Calculated properties

r2SCAN+rVV10 predicts that cubic GaSb (110)/half-Heusler ZrCoBi (110) has an interface separation energy of 2.15 J m-2, a d_min (film–substrate) of 2.51 Å and an interfacial dipole energy of 0.32 eV.
r2SCAN+rVV10 gives rock-salt InTe (100)/monoclinic HfZrO₄ (001) [ferroelectric hafnia (100)] a d_min (film–substrate) of 2.35 Å and an interfacial dipole energy of -0.34 eV.
DFT (r2SCAN) predicts that the amorphous-SiO₂/mostly crystalline HfO₂ interface with an oxide layer of Be and Mg in a 75:25 ratio (remark: a learned potential made the glass) has a change in threshold voltage of 0.016 V, a thickness increment Δt of 1.179 Å and an energy per cation relative to the crystalline oxide of 0.341 eV.
DFT (r2SCAN) predicts that the largely disordered Sr₃Mo/a-Al₂O₃ interface, with 4.5 interfacial O atoms per nm² (remark: a learned potential made the glass) has a workfunction of the detached gate metal of 2.729 eV.